Simulation summary

HSE06 gives C16H36N4NiO4P2S4 (P-1) a calculated minimum vertical gap between the valence and conduction bands of 3.41 eV and a calculated band gap with SOC of 3.37 eV.
r²SCAN predicts that PdAsSe (P21/c) has a shortest As–Se distance of 2.45 Å and a shortest Pd–As distance of 2.50 Å.
r²SCAN predicts that Mg14GaAl (P-6m2) has an elastic shear modulus of 21.6 GPa, a modulus of elasticity in tension of 55.6 GPa, a Poisson ratio of 0.28, a ρ of 2.11 g/cm3, a bulk modulus −V(∂P/∂V) of 42.9 GPa and a universal anisotropy index (5G_V/G_R + K_V/K_R − 6) of 0.14.
r2SCAN+rVV10 predicts that rhombohedral Pb2EuI6 (R-3m) has an I 5p orbital occupancy per atom of 5.3 and a DOS-weighted average of E − E_VBM over occupied I 5p states of -3.72 eV.
r²SCAN gives monoclinic Mg8PdCu2 (C2/m) an average volume per atom of 19 A^3/atom.
r²SCAN predicts that orthorhombic Pd3Se2 (Cmcm) has an average Bader volume per Pd atom of 16.2 Å³ and an average Bader volume per Se atom of 18.8 Å³.
r2SCAN+rVV10 gives monoclinic K2PaPo3 (C2/m) a calculated E_gap of 1.0 eV.
r2SCAN+rVV10 predicts that monoclinic Bi3Te4O10Cl5 (C2/m) has a hole DOS effective mass of 5.1 m_e, a N_V (300 K) of 2.9e+20 per cm³ and an E(VB) − E(VB−1) of 0.30 eV.